Computed values

rhombohedral V2MoS6 [R-3, rhombohedral] by PBEsol+DMFT → largest lasting moment of a d shell in the paramagnet 0.352 μB, largest instantaneous moment of a d shell 1.847 μB, mass enhancement of the quasiparticles 1.307
trigonal RhLiSe2 [P-3m1, trigonal] by PBEsol+DMFT → largest lasting moment of a d shell in the paramagnet 0.031 μB, largest instantaneous moment of a d shell 1.168 μB
tetragonal CoTa2 [I4/mcm, tetragonal] by PBEsol+DMFT → largest lasting moment of a d shell in the paramagnet 0.040 μB, largest instantaneous moment of a d shell 1.434 μB, mass enhancement of the quasiparticles 1.076
tetragonal MnSr2O4 [I4/mmm, tetragonal], (100) in-plane biaxial strain of +1.2% by PBEsol+DMFT (remark: not the ground state) → largest lasting moment of a d shell in the paramagnet 2.949 μB, largest instantaneous moment of a d shell 3.155 μB